Formula	Symmetry	System	Method	Remark	Result
orthorhombic SnTeO5	Pnma, no. 62	-	PBE	doubtful	theoretical energy band gap 0.00 eV
rhombohedral LaYGa2O6	R32, no. 155	under an applied pressure of 5 GPa	LDA	-	theoretical lowest direct bandgap 3.646 eV